First-principles data

a-InGaZnO$_4$ (cooling rate 270 K/ps), Ga atom (with a share of the trapped electrons; neighbours O at 1.86, 1.91 and 2.17 Å; nearest metal Ga at 2.53 Å; 2.53 Å from the defect) at interstitial H (charge -1; as a hydroxyl; nearest metals Zn at 2.4 Å, Zn at 2.5 Å, Ga at 2.5 Å, Zn at 2.9 Å and Zn at 3.1 Å) | r2SCAN meta-GGA (remark: not checked against measurements; a learned potential made the glass; metals trap two of the electrons, and in HSE06 such forms are almost never as stable as charge +1; without the cell's charged background, about 0.2 eV higher per unit of positive charge; with the core hole its sign may differ) | Ga 1s binding energy shift in the initial-state approximation, relative to the Ga mean in the pristine film 0.09 eV | change in the atom's initial-state Ga 1s binding energy on introducing the defect 0.34 eV